Computed values

1. Ge–As–Te–S glass (40 at.% Ge, 10 at.% As, 43 at.% Te and 7 at.% S): r2SCAN+rVV10 (remark: a learned potential made the glass) harmonic specific heat at 100 K 0.196 J/(g K), harmonic specific heat at 150 K 0.228 J/(g K), harmonic specific heat at 200 K 0.243 J/(g K), harmonic specific heat at 250 K 0.251 J/(g K), harmonic specific heat at room temperature 0.255 J/(g K), harmonic specific heat at 400 K 0.260 J/(g K)